SevenNet-0 (machine-learned potential) run on InScN2 (space group P3m1) finished: mean atomic volume = 15.3 Å³/atom